Q: What does r²SCAN ΔSCF on r²SCAN+rVV10 geometries give for an N atom (in C6H21HfN3O4Ta; bonded to 2 C and Hf; one of 3 alike) of the adsorbed product of the step Ta-O-H* + Hf(NMe2)4 → Ta-O-Hf(NMe2)3* + HNMe2 (earlier: TaCl5 binds at O-H and loses Cl as HCl, then H2O replaces the grafted group's Cl with OH, releasing HCl (four times)) on α-cristobalite SiO2(101) with 4.9 single silanols per nm² (coverage 0.61 per nm²) (remark: its lab check passed, but had no case like this; the product may have lower forms)?
A: The core-level N 1s binding energy (from the vacuum level of the adsorbate-free surface, calibrated to one measured line) is 403.12 eV.